Simulation summary

PBEsol gives a 3-atom ruthenium nucleus on the clean distorted cubic TaN(100) surface (most stable configuration found, no reaction with the surface) (remark: the same calculation in r2SCAN+rVV10 missed its lab check; rests on an intact structure that is metastable against reacting with the surface; a soft, vacancy-free slab, unlike the real crystal) a binding energy per atom against isolated adatoms (positive if bound) of 0.52 eV and an energy to detach one atom as an isolated adatom of 0.91 eV.
HSE06 gives fluorine substituting for oxygen in amorphous indium zinc oxide with In:Zn = 5:1 (fourfold oxygen site, In–O bonds of 2.08, 2.13, 2.17 and 2.27 Å before substitution, ε_F at the CBM, ½F2 and ½O2 as references) (remark: a learned potential made the glass; not checked against measurements; one site in one model; includes a lasting rearrangement of the glass) a formation energy (charge +1) of -1.53 eV.
scalar-relativistic r2SCAN predicts that an isolated pair of neutral S and Sr atoms (lowest electronic state found, spin-unrestricted) has an expectation value of S² (0.5 Å apart) of 2.01, an expectation value of S² (0.6 Å apart) of 2.01, an expectation value of S² (0.7 Å apart) of 2.01, an expectation value of S² (0.8 Å apart) of 2.00, an expectation value of S² (0.9 Å apart) of 2.00 and an expectation value of S² (1 Å apart) of 2.00.
rev-vdW-DF2 predicts that solid Zn(C4H11NO)(acac)2 (C4H11NO has SMILES CN(C)CCO) (molecular crystal in the P-1 structure, primitive cell of 2 formula units) has a density of 1.393 g/cm³.
PBEsol ΔSCF on r2SCAN+rVV10 geometries gives a C atom (bonded to H, O and 2 C) of intact adsorbed iPrOH on amorphous Al2O3 with 7.2 OH groups/nm² (coverage 0.90 × 10¹⁴ cm⁻²) (remark: not checked against measurements; one small patch, and a learned potential made the glass; the surface is metastable, as it has a lower form) a core-level C 1s binding-energy shift (relative to C bonded to H, O and 2 C in gaseous iPrOH) of 0.19 eV.
r2SCAN+rVV10 predicts that the reaction Hf(CH3)* + F* + CH4(g) → Hf(CH3)2* + HF(g) at the added Hf atom (originally bonded to 6 F) on HfF4(100) plus one HfF4 unit (surface unit cell of 1.52 nm²) (remark: not checked against measurements) has a reaction energy of the ligand's uptake of 2.46 eV.
rev-vdW-DF2 predicts that N2O adsorbed on Rh(111) precovered with 6.0 Cl per nm² (1.01 nm² cell) (remark: this method missed its lab check on clean surfaces) has an adsorption energy (negative if bound) of -0.52 eV and a change in adsorption energy from the clean surface (positive if weaker) of 0.08 eV.
unimolecular rate theory on ωB97M(2)//PBE0-D3(BJ) predicts that gaseous BH2N(CH3)2 (N2 bath gas at 100 Pa, reactant at 10 Pa) (remark: the same calculation in ωB97M-V missed its lab check on main-group rates; faster routes may be missing) has a log10 of an upper bound on the total one-step unimolecular decomposition rate in s⁻¹ (100 °C) of -33.4, a log10 of an upper bound on the total one-step unimolecular decomposition rate in s⁻¹ (200 °C) of -22.1, a log10 of an upper bound on the total one-step unimolecular decomposition rate in s⁻¹ (300 °C) of -14.7, a log10 of an upper bound on the total one-step unimolecular decomposition rate in s⁻¹ (400 °C) of -9.6 and a temperature at which an upper bound on the total one-step unimolecular decomposition rate reaches 0.01 s⁻¹ of 645 °C.
LC-ωPBE-D3(BJ)/SMD//B3LYP-D4 with no outer waters and a literature proton hydration energy gives the reaction [MoO(OH)3(H2O)](aq) ⇌ [MoO(OH)4]⁻(aq) + H⁺(aq) (remark: the same calculation in ωB97M-V/SMD missed its lab check; the method's mean absolute error on like measurements is 4.1 log units) a pKa at 25 °C of 4.2.
r2SCAN with spin–orbit coupling gives rhombohedral trinickel diselenide (#155) (cell and coordinates from the r²SCAN meta-GGA) a product ρλ of resistivity and mean free path (constant mean free path, along a) of 18.1 ×10⁻¹⁶ Ω m², a product ρλ of resistivity and mean free path (constant mean free path, along c) of 18.4 ×10⁻¹⁶ Ω m² and a product ρλ of resistivity and mean free path (constant mean free path, from the conductivity's mean over directions) of 18.2 ×10⁻¹⁶ Ω m².
PBEsol predicts that S-for-Si substitution at the Si-terminated CoSi2(111)/Ta-terminated TaN(0001) (WC-type) CSL interface (A = 0.86 nm² per solute, coincidence lattice of 7:12 surface meshes, azimuthal rotation 10.9°, TaN strained by -2.2% and -2.2%) (remark: the same calculation in r2SCAN missed its lab check; an idealized interface, with no sites tried inside the TaN; the conductor would break within itself first) has a Rice-Wang change in the work of separation per solute atom (negative if embrittling) (solute on the TaN fracture surface) of -1.81 eV.
r2SCAN + T-matrix and Boltzmann transport gives substitutional Sb on the Ga site in gallium nitride (GaN) (q = +2, defect density 1×10²⁰ cm⁻³, without phonon-carrier scattering, orientational average) (remark: this method missed its lab check on dopants that give free carriers; the defect's scattering is probably a little low) a lattice thermal conductivity at 200 K of 228 W/(m K), a lattice thermal conductivity at 400 K of 115 W/(m K) and a lattice thermal conductivity at 600 K of 79.2 W/(m K).
ωB97X-D3(BJ) predicts that gaseous Si(vinyl)⁺ (singlet, cation of: vinylsilicon) has a zero-point energy of 1.120 eV, a lowest harmonic wavenumber of 294 cm-1 and a highest harmonic wavenumber of 3279 cm-1.
LAK + Landauer transport predicts that C at the Σ7 (0001) twist grain boundary in hcp Ru (interstitial, 2.26 solute atoms per nm²) (remark: the same calculation in r2SCAN missed its lab check on pure metals' clean boundaries; the solute changed the boundary's structure; may not be converged) has a specific resistance added to the clean boundary's of -0.046 fΩ m², a specific resistance of 0.588 fΩ m², a mean electron reflection probability of 49.9 % and a Landauer conductance per area of 0.8490 ×10¹⁵ S/m².
transition-state theory on optB88-vdW//r2SCAN+rVV10 gives the reaction Hf(MeCp)2Me2 → Hf(MeCp)2Me* + Me* (Hf(MeCp)2Me2 = dimethylbis(methylcyclopentadienyl)hafnium) on amorphous TiO2 with 4.1 OH/nm² (10 Pa gas pressure, 1.46 nm² cell) (remark: r2SCAN+rVV10 missed its lab check on sticking probabilities; a lower path may exist; one patch of a glass that a learned potential made; the path runs on past a lower product; the product can fall back, so it assumes a further step that takes 1 s; the saddle may be that of another motion; with estimated vibrations) a log10 of the net rate per site in s⁻¹, ignoring competing reactions (150 °C) of -3.0, a log10 of the net rate per site in s⁻¹, ignoring competing reactions (250 °C) of -4.1, a log10 of the net rate per site in s⁻¹, ignoring competing reactions (350 °C) of -5.9 and a log10 of the net rate per site in s⁻¹, ignoring competing reactions (450 °C) of -7.3.
ωB97M-V//ωB97X-D3(BJ) predicts that the gas-phase dissociative ionization e⁻ + GeH3(OiPr) → GeH2(OiPr)⁺ + H + 2 e⁻ (remark: not checked against measurements) has a thermochemical threshold energy at 0 K of 10.52 eV.
RPBE predicts that ordered B-for-Si substitution (1 per 32 Si sites) in silicon (Si) (#227) (cell formula Si31B, SG I-43m, charge 0, tensile axis [111], other σ_ij = 0) has a true tensile stress (at 1% tensile strain) of 1.60 GPa, a true tensile stress (at 2.5% tensile strain) of 3.98 GPa, a true tensile stress (at 5% tensile strain) of 7.77 GPa, a true tensile stress (at 7.5% tensile strain) of 11.3 GPa, a true tensile stress (at 10% tensile strain) of 14.3 GPa and a true tensile stress (at 12.5% tensile strain) of 16.7 GPa.
transition-state theory on optB88-vdW//r2SCAN+rVV10 (no better than guessing on published processes) gives the initial uptake of trimethylaluminium after the inhibitor (dimethylamino)trimethylsilane (100 Pa; a full layer wherever it stays) on pair of bare Cu(111) and, as its reference, amorphous Al2O3 with 7.2 OH/nm² (at 10 Pa precursor) (remark: r2SCAN+rVV10 missed its lab check on sticking probabilities; first steps on ideal surfaces, not a film's selectivity; one patch of a glass that a learned potential made; the limits are for a further step that takes 1 s or no time; the slab has a lower form; this approach missed its lab check on selectivity) a lower limit of log10 of the uptake rate on Cu(111) over that on Al2O3 (150 °C) of -6.3 and a upper limit of log10 of the uptake rate on Cu(111) over that on Al2O3 (150 °C) of 2.4.
LAK on r2SCAN geometries predicts that an O atom (bonded to 3 Zn; 3.30 Å from the defect) at an O vacancy holding one H (charge -1; as H on metal; the missing O was bonded to 1 Ga and 2 Zn; nearest metals Zn at 1.6 Å, Ga at 1.7 Å, Zn at 2.1 Å, Zn at 2.8 Å and Zn at 3.7 Å) in amorphous InGaZnO4 of low density (5.24 g/cm³) (remark: such values missed their lab check; a learned potential made the glass; it may ionize in a larger cell; metals trap two of the electrons, and in HSE06 such forms are almost never as stable as charge +1) has a quadrupole coupling C_Q of ¹⁷O of 3.74 MHz.
PBE0-D3(BJ) gives gaseous BH2(OEt) a B-H distance (centre to ligand) of 1.196 Å, a B-O distance (centre to ligand) of 1.338 Å, an intrinsic atomic orbital charge on the central B of 0.15 e and a Bader charge on the central B of 2.05 e.
PBEsol on r2SCAN geometries gives Cu migration by the interstitial mechanism in MoSi2 (I4/mmm) (remark: not checked against measurements; may not be converged with the cell's size) a solution energy at the highest saddle (against bulk Cu) of 6.36 eV.
r2SCAN+rVV10//rev-vdW-DF2 gives Zn(C2H5)2(a) + MoF6(a) → Zn(C2H5)2F(a) + MoF5(a) on a Mo(110) surface (remark: the same calculation in rev-vdW-DF2 missed its lab check; an adsorbed state has a lower form, perhaps behind a barrier; the path may rise further; only an estimate, as no saddle converged; further bonds break past the saddle) an activation barrier from the separately adsorbed reactants of 0.00 eV.
r2SCAN on HSE06 geometries gives Al on Hf's site in HfZrO4 (Pc) (polar orthorhombic phase, Hf and Zr in alternate (001) planes, charge +1, spin 1, about C1 symmetry, nucleus: Hf with 7 O at 2.02 to 2.23 Å, 3.73 Å from the atom with the most spin) (remark: a lower, rearranged state exists) a net spin on the atom (in its Voronoi cell) of -0.016 electrons.
ωB97X-D3(BJ) predicts that gaseous Mo(CO)4(NH3)⁺ (doublet, cation of: amminetetracarbonylmolybdenum) has a shortest Mo-C distance (center to ligand) of 1.996 Å, a longest Mo-C distance (center to ligand) of 2.091 Å, a Mo-N distance of 2.275 Å, a smallest C-Mo-C angle of 85 degrees, a largest C-Mo-C angle of 180 degrees and a smallest C-Mo-N angle of 90 degrees.
ωB97X-D3(BJ) predicts that gaseous SiCl3(OtBu) (name: (tert-butoxy)trichlorosilane) has a largest Cl-Si-O angle of 113 degrees.
PBEsol predicts that polar orthorhombic (Pca21) HfO2 with Al on 6.25% of the cation sites, Sc on 6.25% of the cation sites and compensating vacancies on 3.12% of the O sites (stress-free, one quasi-random Hf28Al2Sc2O62 cell, uniform polarization reversal with oxygen crossing the cation planes, through Pbcm) (remark: not checked against measurements) has a switching barrier of 173.3 meV per formula unit, an energy of the reversed state relative to the start, with the dopants left in place of 29.7 meV per formula unit and a spontaneous polarization (half the charge switched along c) of 76.4 μC/cm².
ωB97M-V//PBE0-D3(BJ) gives the gas-phase reaction SnMe3(NH2) → SnMe3 + NH2 (remark: not checked against measurements) a bond dissociation enthalpy at 298 K of 324.4 kJ/mol, a Gibbs energy of reaction at 298 K and 1 bar of 280 kJ/mol, a Gibbs energy of reaction at 500 K and 1 bar of 250 kJ/mol and a Gibbs energy of reaction at 700 K and 1 bar of 220 kJ/mol.
DD-RSH-CAM predicts that substitutional H on the N site in silicon carbodiimide nitride (Si2CN4) (#41) (lattice site of multiplicity 8 and Wyckoff letter b, bonded to 1 C, bond lengths averaging 1.21 Å) has a transition level above valence band (+2/0) of 2.06 eV and a transition level below conduction band (+2/0) of 5.41 eV.
r2SCAN-D4/SMD//B3LYP-D4 gives the aqueous cleavage of the In-O bond of [In(OH)3-OSi(OH)3]⁻ (a cluster model of a silicate of In) by H2O2 (keeping its O-O bond) (3 additional explicit water molecules, 1 M etchant, pathway in which the metal first binds the incoming group) (remark: this method missed its lab check; the change with temperature is unreliable; the metal has fewer neighbors than in many solids, so may react far more easily than its film; the metal may hold too few waters; ωB97M-V's barriers on metals are below measured ones; forms with a further bridge, which can be much lower, were left out) a log10 of the Eyring rate per bond in s⁻¹ (80 °C, 1 mol/L of etchant) of 7.7.
CCSD(T)//ωB97X-D3(BJ) predicts that the gas-phase dissociative ionization e⁻ + AlH3(PMe3) → AlH3 + PMe3⁺ + 2 e⁻ (remark: not checked against measurements) has a thermochemical threshold energy at 0 K of 8.94 eV.
r2SCAN gives tin-doped tetragonal-phase HfO2 (P42/nmc), doping level 25% of cation sites (cell and ions relaxed to zero stress, single Hf24Sn8O64 SQS cell) (remark: not checked against measurements; the tetragonal cell is distorted, and is tetragonal only on average) a mean optical permittivity of 4.58.
HSE06 gives t-phase (P42/nmc) HfO2 with La and Ge dopants on 12.5% and 6.25% of the cation sites and compensating vacancies on 3.12% of the O sublattice (cell and ions relaxed to zero stress, single Hf26La4Ge2O62 SQS cell) (remark: not checked against measurements; the tetragonal cell is distorted, and is tetragonal only on average) a mean optical permittivity of 4.32.